Simulation summary

orthorhombic CGe7 (No. 25) by PBEsol → polycrystalline transverse sound velocity 3.179 km/s, θD from the mean sound velocity 388.0 K
Ba4Tl3InBi4 (Cm) by PBEsol → polycrystalline transverse sound velocity 1.412 km/s, θD from the mean sound velocity 138.5 K
HfTi5In2 (Cmmm) by PET-OMAD-S (machine-learned potential) → polycrystalline transverse sound velocity 2.633 km/s, θD from the mean sound velocity 333.1 K
orthorhombic MgGaPO (No. 29) by PBEsol → polycrystalline transverse sound velocity 3.237 km/s, θD from the mean sound velocity 428.9 K